Calculated properties

Crystal & Symmetry & Theory & Theoretical density [g/cm³] & Formation energy with respect to competing phases [meV/atom] \\
\hline
NiCrO3 & P-1 & r²SCAN+U & 5.50 & 41 \\
Co2RuO4 & Imma & r²SCAN+U & 6.18 & 3 \\